Computed values

| crystal | system | functional | remark | ΔEB(Zr 3d5/2) relative to the substrate line [eV] |
|---|---|---|---|---|
| hydroxylated (-111) surface of monoclinic ZrO2 with 4.5 bridging OH groups per nm² | surface Zr atom (bonded to 6 O, and to Cl of the adsorbate; 1.5 Å below the adsorbate-free surface's top heavy atom; one of 2 alike) beside intact adsorbed AlCl3, adsorbate coverage of 0.75 per nm² | PBEsol ΔSCF on r2SCAN+rVV10 geometries | its lab check passed, but had no case like this; a bond of the surface opens; less sure for a transition metal in a compound | 0.05 |